Simulation summary

When an O atom (bonded to 2 In and 1 Zn; 3.93 Å from the defect) at interstitial H (charge -1; as H on metal; nearest metals Zn at 1.5 Å, Zn at 1.9 Å, Zn at 2.3 Å, In at 2.7 Å and Zn at 3.3 Å) in amorphous In-Ga-Zn oxide (In:Ga:Zn = 2:1:2) is calculated with r2SCAN (remark: such values missed their lab check; a learned potential made the glass; usually not the lowest form at this charge; includes a lasting rearrangement of the glass; the sign means little, as η is near 1), the quadrupole coupling C_Q of ¹⁷O is 4.52 MHz and the field-gradient asymmetry η is 0.91. When an O atom (bonded to 2 Ga and 1 Zn at 1.84 to 1.91 Å) in a-InGaZnO4 cooled at a rate of 270 × 10¹² K/s (melt-quench model no. 3, without defects) is calculated with r2SCAN with semicore states (remark: such values missed their lab check; a learned potential made the glass), the quadrupole coupling C_Q of ¹⁷O is 4.64 MHz. When an O atom (bonded to 2 In and 1 Zn; 2.98 Å from the defect) at an O vacancy holding one H (charge +1; as H on metal; the missing O was bonded to 3 In; nearest metals In at 2.1 Å, In at 2.2 Å, In at 2.4 Å, In at 3.1 Å and In at 3.2 Å) in amorphous InGaZnO_x (In/Ga/Zn molar ratio 4/2/3) is calculated with LAK on r2SCAN geometries (remark: such values missed their lab check; a learned potential made the glass), the quadrupole coupling C_Q of ¹⁷O is 4.91 MHz. When an O atom (bonded to 4 In; 3.09 Å from the defect) at an O vacancy holding two H (charge 0; as two H on metals; the missing O was bonded to 3 In; nearest metals In at 1.9 Å, In at 2.1 Å, In at 2.1 Å, In at 3.7 Å and In at 3.7 Å) in a-In-Ga-O (cation ratio In:Ga = 3:1) is calculated with LAK on r2SCAN geometries (remark: such values missed their lab check; a learned potential made the glass), the quadrupole coupling C_Q of ¹⁷O is -1.39 MHz. We ran LAK on r2SCAN geometries on an O atom (bonded to 4 In and 1 Zn at 2.11 to 2.49 Å) in amorphous InGaZnO_x (In/Ga/Zn molar ratio 3/1/2) (melt-quench model no. 6, without defects) (remark: such values missed their lab check; a learned potential made the glass; the sign means little, as η is near 1) and found that its quadrupole coupling C_Q of ¹⁷O is -1.96 MHz. When an O atom (bonded to 1 In and 2 Ga at 1.83 to 2.14 Å) in amorphous InGaZnO_x (In/Ga/Zn molar ratio 3/1/1) (melt-quench model no. 2, without defects) is calculated with r2SCAN (remark: such values missed their lab check; a learned potential made the glass), the quadrupole coupling C_Q of ¹⁷O is 4.66 MHz and the field-gradient asymmetry η is 0.53. When an O atom (bonded to 4 In; 3.63 Å from the defect) at interstitial H (charge -1; as a hydroxyl; nearest metals In at 2.7 Å, In at 2.9 Å, In at 2.9 Å, In at 3.0 Å and In at 3.2 Å) in amorphous-phase In2O3 is calculated with LAK on r2SCAN geometries (remark: such values missed their lab check; a learned potential made the glass; the structure isn't a minimum in HSE06; it may ionize in a larger cell; metals trap two of the electrons, and in HSE06 such forms are almost never as stable as charge +1; includes a lasting rearrangement of the glass), the quadrupole coupling C_Q of ¹⁷O is -2.97 MHz. When an O atom (bonded to 2 In, 1 Ga and 1 Zn at 1.94 to 2.32 Å) in amorphous InGaZnO_x (In/Ga/Zn molar ratio 2/1/1) (melt-quench model no. 1, without defects) is calculated with r2SCAN with semicore states (remark: such values missed their lab check; a learned potential made the glass), the quadrupole coupling C_Q of ¹⁷O is 2.36 MHz. When an O atom (bonded to 1 In, 1 Ga and 2 Zn; 2.37 Å from the defect) at an O vacancy holding two H (charge +2; as one H on metal and a hydroxyl; the missing O was bonded to 1 In, 1 Ga and 2 Zn; nearest metals Ga at 1.7 Å, Zn at 2.1 Å, Zn at 2.3 Å, In at 2.8 Å and Ga at 3.5 Å) in amorphous In-Ga-Zn oxide (In:Ga:Zn = 1:3:2) is calculated with LAK on r2SCAN geometries (remark: such values missed their lab check; a learned potential made the glass), the quadrupole coupling C_Q of ¹⁷O is -1.64 MHz. When an O atom (bonded to 4 Ga; to 3 Ga without the defect; 3.77 Å from the defect) at an O vacancy holding one H (charge -1; as H on metal; the missing O was bonded to 4 Ga; nearest metals Ga at 1.2 Å, Ga at 1.5 Å, Ga at 3.2 Å, Ga at 3.4 Å and Ga at 3.4 Å) in amorphous-phase Ga2O3 is calculated with LAK on r2SCAN geometries (remark: such values missed their lab check; a learned potential made the glass; metals trap two of the electrons, and in HSE06 such forms are almost never as stable as charge +1), the quadrupole coupling C_Q of ¹⁷O is 2.59 MHz. When an O atom (bonded to 2 Ga and 2 Zn at 1.81 to 2.32 Å) in amorphous InGaZnO_x (In/Ga/Zn molar ratio 1/2/1) (melt-quench model no. 2, without defects) is calculated with r2SCAN with semicore states (remark: such values missed their lab check; a learned potential made the glass), the quadrupole coupling C_Q of ¹⁷O is 4.01 MHz.